Computed values

With r²SCAN+rVV10, we obtain for amorphous Ge₄₃S₄₀Te₁₇ (remark: a learned potential made the glass; this method failed its lab check; its conductivities tend to be low) a thermal conductivity (Allen-Feldman, 100 K) of 0.158 W m⁻¹ K⁻¹, a thermal conductivity (Allen-Feldman, 150 K) of 0.172 W m⁻¹ K⁻¹, a thermal conductivity (Allen-Feldman, 200 K) of 0.179 W m⁻¹ K⁻¹, a thermal conductivity (Allen-Feldman, 250 K) of 0.183 W m⁻¹ K⁻¹, a thermal conductivity (Allen-Feldman, 400 K) of 0.187 W m⁻¹ K⁻¹ and a thermal conductivity (Allen-Feldman, 500 K) of 0.188 W m⁻¹ K⁻¹. With r²SCAN+rVV10, we obtain for amorphous La₂O₃-TiO₂-ZrO₂ (molar ratio 23.5:40.7:35.8) (remark: a learned potential made the glass; this method failed its lab check; its conductivities tend to be low) a thermal conductivity (Allen-Feldman, 100 K) of 0.416 W m⁻¹ K⁻¹, a thermal conductivity (Allen-Feldman, 150 K) of 0.579 W m⁻¹ K⁻¹, a thermal conductivity (Allen-Feldman, 200 K) of 0.698 W m⁻¹ K⁻¹, a thermal conductivity (Allen-Feldman, 250 K) of 0.782 W m⁻¹ K⁻¹, a thermal conductivity (Allen-Feldman, 400 K) of 0.915 W m⁻¹ K⁻¹ and a thermal conductivity (Allen-Feldman, 500 K) of 0.955 W m⁻¹ K⁻¹. With r²SCAN+rVV10, we obtain for amorphous As10Te90 (remark: a learned potential made the glass; this method failed its lab check; its conductivities tend to be low) a thermal conductivity (Allen-Feldman, 100 K) of 0.133 W m⁻¹ K⁻¹, a thermal conductivity (Allen-Feldman, 150 K) of 0.137 W m⁻¹ K⁻¹, a thermal conductivity (Allen-Feldman, 200 K) of 0.139 W m⁻¹ K⁻¹, a thermal conductivity (Allen-Feldman, 250 K) of 0.139 W m⁻¹ K⁻¹, a thermal conductivity (Allen-Feldman, 400 K) of 0.140 W m⁻¹ K⁻¹ and a thermal conductivity (Allen-Feldman, 500 K) of 0.140 W m⁻¹ K⁻¹. Calculations on amorphous Y₀.₃₉Hf₀.₃₁Zr₀.₃O₁.₁₂N₀.₄₆ with r²SCAN+rVV10 (remark: a learned potential made the glass; this method failed its lab check; its conductivities tend to be low) yield a thermal conductivity (Allen-Feldman, 600 K) of 0.999 W m⁻¹ K⁻¹. With r²SCAN+rVV10, we obtain for amorphous As39Ge24Se37 (remark: a learned potential made the glass; this method failed its lab check; its conductivities tend to be low) a thermal conductivity (Allen-Feldman, 600 K) of 0.170 W m⁻¹ K⁻¹. With r²SCAN+rVV10, we obtain for amorphous Hf₀.₅La₀.₃₉Si₀.₁₁O₁.₄₇N₀.₂₂ (remark: a learned potential made the glass; this method failed its lab check; its conductivities tend to be low) a thermal conductivity (Allen-Feldman, 100 K) of 0.381 W m⁻¹ K⁻¹, a thermal conductivity (Allen-Feldman, 150 K) of 0.506 W m⁻¹ K⁻¹, a thermal conductivity (Allen-Feldman, 200 K) of 0.597 W m⁻¹ K⁻¹, a thermal conductivity (Allen-Feldman, 250 K) of 0.661 W m⁻¹ K⁻¹, a thermal conductivity (Allen-Feldman, 400 K) of 0.761 W m⁻¹ K⁻¹ and a thermal conductivity (Allen-Feldman, 500 K) of 0.791 W m⁻¹ K⁻¹. Calculations on amorphous SiO₂-P₂O₅ (molar ratio 92.5:7.5) with r²SCAN+rVV10 (remark: a learned potential made the glass; the cells have voids; this method failed its lab check; its conductivities tend to be low) yield a thermal conductivity (Allen-Feldman, 100 K) of 0.420 W m⁻¹ K⁻¹, a thermal conductivity (Allen-Feldman, 150 K) of 0.586 W m⁻¹ K⁻¹, a thermal conductivity (Allen-Feldman, 200 K) of 0.702 W m⁻¹ K⁻¹, a thermal conductivity (Allen-Feldman, 250 K) of 0.788 W m⁻¹ K⁻¹, a thermal conductivity (Allen-Feldman, 400 K) of 0.942 W m⁻¹ K⁻¹ and a thermal conductivity (Allen-Feldman, 500 K) of 0.999 W m⁻¹ K⁻¹. With r²SCAN+rVV10, we obtain for amorphous HfO₂-Y₂O₃-ZrO₂-MgO (molar ratio 65.2:8.7:17.4:8.7) (remark: a learned potential made the glass; this method failed its lab check; its conductivities tend to be low) a thermal conductivity (Allen-Feldman, 100 K) of 0.426 W m⁻¹ K⁻¹, a thermal conductivity (Allen-Feldman, 150 K) of 0.596 W m⁻¹ K⁻¹, a thermal conductivity (Allen-Feldman, 200 K) of 0.722 W m⁻¹ K⁻¹, a thermal conductivity (Allen-Feldman, 250 K) of 0.812 W m⁻¹ K⁻¹, a thermal conductivity (Allen-Feldman, 400 K) of 0.953 W m⁻¹ K⁻¹ and a thermal conductivity (Allen-Feldman, 500 K) of 0.996 W m⁻¹ K⁻¹. With r²SCAN+rVV10, we obtain for amorphous Si61B39 at 2.450 g/cm³ (remark: a learned potential made the glass; this method failed its lab check; its conductivities tend to be low) a thermal conductivity (Allen-Feldman, 100 K) of 0.414 W m⁻¹ K⁻¹, a thermal conductivity (Allen-Feldman, 150 K) of 0.569 W m⁻¹ K⁻¹, a thermal conductivity (Allen-Feldman, 200 K) of 0.661 W m⁻¹ K⁻¹, a thermal conductivity (Allen-Feldman, 250 K) of 0.717 W m⁻¹ K⁻¹, a thermal conductivity (Allen-Feldman, 400 K) of 0.794 W m⁻¹ K⁻¹ and a thermal conductivity (Allen-Feldman, 500 K) of 0.815 W m⁻¹ K⁻¹. With r²SCAN+rVV10, we obtain for amorphous Te₇₂Ge₁₂Sb₁₁Se₅ (remark: a learned potential made the glass; this method failed its lab check; its conductivities tend to be low) a thermal conductivity (Allen-Feldman, 600 K) of 0.140 W m⁻¹ K⁻¹. With r²SCAN+rVV10, we obtain for amorphous ZrO₂-BaO (molar ratio 81:19) (remark: a learned potential made the glass; this method failed its lab check; its conductivities tend to be low) a thermal conductivity (Allen-Feldman, 600 K) of 0.933 W m⁻¹ K⁻¹. Calculations on amorphous Ta₂O₅-ZrO₂ (molar ratio 39.9:60.1) with r²SCAN+rVV10 (remark: a learned potential made the glass; this method failed its lab check; its conductivities tend to be low) yield a thermal conductivity (Allen-Feldman, 600 K) of 0.985 W m⁻¹ K⁻¹.